DFT results

Task: estimate the r2SCAN result for HfRh5Ge (P4/mmm).
Answer: 5d-projected local density of states at the Fermi level per eV per hafnium atom 0.46, 4d-projected local density of states at the Fermi level per eV per rhodium atom 0.75, 4s-projected local density of states at the Fermi level per eV per germanium atom 0.021 and 4p-projected local density of states at the Fermi level per eV per germanium atom 0.29